Calculated properties

[DD-PBE0 on HSE06 geometries] cubic In2O3, defect pair of Ge replacing In and Zn replacing In, charge +1, spin 1/2, on the In site with 6 O at a mean 2.18 Å and the In site with 6 O at a mean 2.19 Å, about C1 symmetry, nucleus: In with 6 O at 2.14 to 2.26 Å, 4.71 Å from the atom with the most spin (remark: a lower, rearranged state exists; the isotropic part lacks core polarization): A_iso(¹¹⁵In) = -99.5 MHz, b(¹¹⁵In) (A∥ = a + 2b) = 3.12 MHz
[r2SCAN on HSE06 geometries] InP, defect pair of Se replacing P and an In vacancy, charge -1, spin 1/2, about Cs symmetry, nucleus: In with 4 P at 2.54 to 2.57 Å, 2.55 Å from the atom with the most spin, mean of 2 alike (remark: the isotropic part lacks core polarization; in a test radical the isotropic part was over 25% off the all-electron value): A_iso(¹¹⁵In) = -89.1 MHz, b(¹¹⁵In) (A∥ = a + 2b) = -2.02 MHz